When a nanosheet of ZrSn<sub>3</sub>S<sub>7</sub>Se is calculated with PET-OMat-S (machine-learned potential), the average in-plane Young's modulus of the sheet is 55.85 N/m.
When a nanosheet of GaSe (gallium selenide) is calculated with r²SCAN+SOC, the average in-plane Young's modulus of the sheet is 77.29 N/m.
We ran SCAN on a sheet of WS2 and found that its average in-plane Young's modulus of the sheet is 152.4 N/m.
When a nanosheet of CdBi<sub>2</sub>Se<sub>4</sub> (cadmium bismuth selenide) is calculated with r2SCAN, the average in-plane Young's modulus of the sheet is 86.76 N/m.
We ran LDA on a nanosheet of HgZnBr<sub>4</sub> (mercury zinc bromide) and found that its average in-plane Young's modulus of the sheet is 26.78 N/m.
We ran PET-MAD-S 1.6 (machine-learned potential) on a nanosheet of NbSSe and found that its average in-plane Young's modulus of the sheet is 56.76 N/m.
We ran MACE-MPA-0 (machine-learned potential) on a nanosheet of CrSe<sub>2</sub> (chromium selenide) and found that its average in-plane Young's modulus of the sheet is 20.42 N/m.
We ran GFN1-xTB (tight binding) on a sheet of PtSe2 and found that its average in-plane Young's modulus of the sheet is 46.34 N/m.
When a nanosheet of InTe (indium telluride) is calculated with PBE, the average in-plane Young's modulus of the sheet is 38.34 N/m.
We ran SCAN on a nanosheet of SnCl<sub>2</sub> (tin chloride) and found that its average in-plane Young's modulus of the sheet is 18.74 N/m.
When a sheet of ScBiSe2Te is calculated with PBE, the average in-plane Young's modulus of the sheet is 65.77 N/m.
When a sheet of MoS2 is calculated with revPBE, the average in-plane Young's modulus of the sheet is 120.3 N/m.